Simulation summary

Task: estimate the GGA-PBEsol result for a neutral barium monovacancy in BaCeI4 (barium cerium iodide) (space group C2/c) (24 atoms/cell).
Answer: mean outward displacement of first-shell atoms from the defect site 0.032 Å and largest host-atom relaxation distance 0.136 Å

Q: What does r²SCAN give for neutral nitrogen on the nickel site in W3Ni2N (tungsten nickel nitride) (space group P4132) (24 atoms/cell) (remark: doubtful: the result may have an error that comes from the set-up or the analysis)?
A: The mean outward displacement of first-shell atoms from the defect site is 0.021 Å.

Q: What does r²SCAN give for a neutral platinum monovacancy (site 3 of 3) in intermetallic Pt5Ag3 (space group Cm) (32 atoms/cell)?
A: The mean outward displacement of first-shell atoms from the defect site is -0.041 Å and the largest host-atom relaxation distance is 0.178 Å.

Task: estimate the r²SCAN result for a neutral phosphorus monovacancy (site 2 of 3) in Sr2AgCu3P4 (strontium silver copper phosphide) (space group P-4m2) (30 atoms/cell).
Answer: mean outward displacement of first-shell atoms from the defect site 0.107 Å and largest host-atom relaxation distance 0.138 Å

Task: estimate the r²SCAN result for a neutral Au vacancy in AuAg7 (space group Fm-3m) (32-atom cell).
Answer: mean outward displacement of first-shell atoms from the defect site -0.042 Å and largest host-atom relaxation distance 0.042 Å

Q: What does r²SCAN give for neutral iridium on the tin site (4-fold site) in intermetallic Sr2Ir4ZnSn3 (space group P-4m2) (30 atoms/cell)?
A: The mean outward displacement of first-shell atoms from the defect site is -0.108 Å and the largest host-atom relaxation distance is 0.108 Å.

Task: estimate the r²SCAN result for a neutral tantalum monovacancy in intermetallic TaNi3 (space group Pm-3n) (32 atoms/cell).
Answer: mean outward displacement of first-shell atoms from the defect site -0.102 Å and largest host-atom relaxation distance 0.449 Å

Task: estimate the r²SCAN result for neutral ruthenium on the gallium site (11-fold site) in intermetallic HfRuGa5 (space group P4/mmm) (28 atoms/cell).
Answer: mean outward displacement of first-shell atoms from the defect site -0.070 Å and largest host-atom relaxation distance 0.262 Å

Q: What does r²SCAN give for neutral strontium on the platinum site (4-fold site) in Sr2Pt4Si3 (strontium platinum silicide) (space group C2) (36 atoms/cell)?
A: The mean outward displacement of first-shell atoms from the defect site is 0.309 Å.

Q: What does r²SCAN give for a neutral rhodium monovacancy in intermetallic RhCo6Pt (space group P4/mmm) (32 atoms/cell)?
A: The mean outward displacement of first-shell atoms from the defect site is -0.059 Å and the largest host-atom relaxation distance is 0.062 Å.

Q: What does r²SCAN give for a neutral copper monovacancy (site 1 of 3) in Sr2Cu4InGe3 (strontium copper indium germanide) (space group P-4m2) (30 atoms/cell)?
A: The mean outward displacement of first-shell atoms from the defect site is 0.042 Å and the largest host-atom relaxation distance is 0.150 Å.

Q: What does GGA-PBEsol give for neutral iron on the silicon site in Sc2FeSiSn (space group C2/m) (30 atoms/cell)?
A: The mean outward displacement of first-shell atoms from the defect site is -0.051 Å and the largest host-atom relaxation distance is 0.136 Å.

Task: estimate the r²SCAN result for a neutral gold monovacancy (site 5 of 7) in intermetallic Au13Cu3 (space group Amm2) (32 atoms/cell).
Answer: mean outward displacement of first-shell atoms from the defect site -0.065 Å and largest host-atom relaxation distance 0.254 Å

Task: estimate the r²SCAN result for a neutral oxygen monovacancy in LaMn7O12 (lanthanum manganese oxide) (space group Im-3) (40 atoms/cell).
Answer: mean outward displacement of first-shell atoms from the defect site -0.027 Å and largest host-atom relaxation distance 0.154 Å

Task: estimate the r²SCAN result for a neutral nitrogen monovacancy (next to 4 Hf and 2 Ta) in Hf4TaC3N2 (space group Cm) (30 atoms/cell).
Answer: mean outward displacement of first-shell atoms from the defect site 0.053 Å and largest host-atom relaxation distance 0.086 Å

Q: What does r²SCAN give for neutral niobium on the tungsten site in intermetallic ZrNbW4 (space group F-43m) (24 atoms/cell)?
A: The mean outward displacement of first-shell atoms from the defect site is 0.018 Å and the largest host-atom relaxation distance is 0.020 Å.

Task: estimate the r²SCAN result for neutral yttrium on the antimony site in K2YSbTe4 (space group P2/m) (32 atoms/cell).
Answer: mean outward displacement of first-shell atoms from the defect site 0.012 Å and largest host-atom relaxation distance 0.027 Å

Q: What does r²SCAN give for neutral aluminum on the manganese site in intermetallic ScMn4Al8 (space group I4/mmm) (26 atoms/cell)?
A: The mean outward displacement of first-shell atoms from the defect site is 0.074 Å and the largest host-atom relaxation distance is 0.107 Å.

Task: estimate the r²SCAN result for a neutral titanium monovacancy in intermetallic TiW3 (space group Fm-3m) (32 atoms/cell).
Answer: mean outward displacement of first-shell atoms from the defect site -0.074 Å and largest host-atom relaxation distance 0.074 Å

Task: estimate the r²SCAN result for a neutral Cu-on-Pt antisite in Pt2NiCu5 (space group Pbam) (32-atom cell).
Answer: mean outward displacement of first-shell atoms from the defect site -0.036 Å and largest host-atom relaxation distance 0.051 Å

Q: What does GGA-PBEsol give for neutral palladium on the iron site in intermetallic FePtPd2 (space group P4/mmm) (32 atoms/cell)?
A: The mean outward displacement of first-shell atoms from the defect site is 0.036 Å and the largest host-atom relaxation distance is 0.041 Å.

Task: estimate the r²SCAN result for neutral cobalt on the zirconium site (next to 8 Co and 6 Zr) in intermetallic Zr3Co2Zn (space group P4/mmm) (24 atoms/cell).
Answer: mean outward displacement of first-shell atoms from the defect site -0.007 Å and largest host-atom relaxation distance 0.086 Å

Q: What does r²SCAN give for a neutral mercury monovacancy (site 1 of 3) in Cd2Hg3STe4 (space group Cm) (30 atoms/cell)?
A: The mean outward displacement of first-shell atoms from the defect site is -0.281 Å and the largest host-atom relaxation distance is 0.298 Å.

Q: What does r²SCAN give for neutral indium on the gallium site (next to 2 As and 2 Sb) in In5Ga2AsSb6 (space group P1) (28 atoms/cell)?
A: The mean outward displacement of first-shell atoms from the defect site is 0.128 Å and the largest host-atom relaxation distance is 0.131 Å.

Task: estimate the r²SCAN result for a neutral carbon monovacancy in Sn2Si5C (space group Pm) (32 atoms/cell).
Answer: mean outward displacement of first-shell atoms from the defect site -0.125 Å and largest host-atom relaxation distance 1.982 Å

Task: estimate the r²SCAN result for a neutral germanium monovacancy in Pd4Ga3Ge (palladium gallium germanide) (space group R3) (32 atoms/cell).
Answer: mean outward displacement of first-shell atoms from the defect site -0.040 Å and largest host-atom relaxation distance 0.147 Å

Task: estimate the r²SCAN result for a neutral cesium monovacancy in Cs2Pt3Te4 (cesium platinum telluride) (space group Fmmm) (36 atoms/cell).
Answer: mean outward displacement of first-shell atoms from the defect site -0.082 Å and largest host-atom relaxation distance 1.924 Å

Q: What does r²SCAN give for a neutral sulfur monovacancy (site 1 of 3) in Ba2VS4 (barium vanadium sulfide) (space group P21/m) (28 atoms/cell)?
A: The mean outward displacement of first-shell atoms from the defect site is 0.136 Å and the largest host-atom relaxation distance is 0.295 Å.

Q: What does r²SCAN give for a neutral arsenic monovacancy (7-fold site) in Sc3As2 (scandium arsenide) (space group Pnma) (40 atoms/cell)?
A: The mean outward displacement of first-shell atoms from the defect site is -0.008 Å and the largest host-atom relaxation distance is 0.071 Å.

Q: What does r²SCAN give for a neutral phosphorus monovacancy in NaGeP (space group R3m) (48 atoms/cell)?
A: The mean outward displacement of first-shell atoms from the defect site is -0.131 Å and the largest host-atom relaxation distance is 0.136 Å.

Q: What does r2SCAN+rVV10 give for a neutral sulfur monovacancy (site 2 of 4) in WMo3S4Te4 (space group Cm) (24 atoms/cell)?
A: The mean outward displacement of first-shell atoms from the defect site is -0.009 Å and the largest host-atom relaxation distance is 0.081 Å.

Q: What does r²SCAN give for neutral indium on the tellurium site (site 1 of 3) in In8Te3Se2S3 (space group Cm) (48 atoms/cell)?
A: The mean outward displacement of first-shell atoms from the defect site is -0.073 Å and the largest host-atom relaxation distance is 0.645 Å.